With r²SCAN+rVV10, we obtain for Ti-site-substituted CaTiO3 in the perovskite structure (2 Sn per 8 f.u.) (SG P21, 1 SQS cell, unstressed, pc axes a ≤ b ≤ c) (remark: not checked against measurements; includes local shifts around the defects) a mean polar displacement of Ti along a of 0.006 Å, a mean polar displacement of Ti along b of 0.000 Å, a mean polar displacement of Ti along c of 0.000 Å and an ionic polarization from formal charges of 0.4 μC/cm².
With GGA-PBEsol, we obtain for perovskite SrTiO3 with 1 Cd for Sr in 8 formula units (stress-free, space group C2, pseudocubic axes a ≤ b ≤ c) (remark: not checked against measurements; functionals disagree on whether it's polar; omits the quantum motion that keeps real SrTiO3 non-polar; includes local shifts around the defects) a mean polar displacement of Ti along a of 0.000 Å, a mean polar displacement of Ti along b of 0.058 Å and a mean polar displacement of Ti along c of 0.058 Å.
Calculations on Sr-site-substituted SrTiO3 in the perovskite structure (5 Ba per 8 f.u.) (Cm structure, one quasi-random supercell, no external stress, pseudo-cubic axes a, b, c from shortest to longest) with r²SCAN+rVV10 (remark: not checked against measurements; omits the quantum motion that keeps real SrTiO3 non-polar; includes local shifts around the defects) yield a mean polar displacement of Ti along a of 0.084 Å, a mean polar displacement of Ti along b of 0.085 Å and a mean polar displacement of Ti along c of 0.085 Å.
Calculations on Al-substituted rutile TiO2 (16-f.u. supercell, 2 Al_Ti, 1 oxygen vacancy) (epitaxial (110) film at 50% of the coherent strain on MoO2, lowest in energy of the configurations tested, space group Cm, referred to ideal rutile axes, a ≤ b) with DFT-LDA (remark: not checked against measurements; the rutile cell can't hold a distortion that may lower it; for one orientation of the dopants; undoped rutile TiO2 comes out much too soft; includes local shifts around the defects) yield a mean polar displacement of Ti along a of 0.034 Å, a mean polar displacement of Ti along b of 0.034 Å and a mean polar displacement of Ti along c of 0.017 Å.